First-principles data

* CdHgZnTe3 (space group P3m1), -2.4% biaxial strain in the (0001) plane: PBEsol (remark: without LO-TO splitting) maximum zone-center phonon frequency (no LO-TO splitting) 182 cm-1